F adatom on Si-precovered (14.8 per nm²), Si-terminated Mo$_{3}$Si(110), periodic surface cell of 1.35 square nanometres; rev-vdW-DF2 (remark: the surface itself rearranges; the layer rearranges into a higher form than its reference, and a lower one may exist; an adsorbed state may be short-lived; the layer has a lower arrangement that the search missed); shortest bond from adsorbate F to surface Si: 1.62 Å